{"compound": "p(2×2) asymmetric-dimer model of clean Si(100)", "system": "one impact of a neutral 25 eV H atom, normal incidence, impact parameter 1.79 Å to a topmost Si and 0.84 Å to a second Si 1.4 Å below the top, T = 0 K, at maximum force on the projectile", "method": "r²SCAN", "remark": "not checked against measurements; the pseudopotentials make the closest collision's repulsion too low; one trajectory, not a mean", "potential energy relative to the slab at rest and the projectile at infinity [eV]": 20.61}